La6S5 (C2/m)
functional: r2SCAN+rVV10
CIE L*: 71
a* (CIELAB colour): 3
b* coordinate in CIELAB colour space: 26
C* (CIELAB color): 26

MgBaGe (#129)
functional: r²SCAN
CIE L*: 76
a* (CIELAB colour): -1
b* coordinate in CIELAB colour space: 3
C* (CIELAB color): 4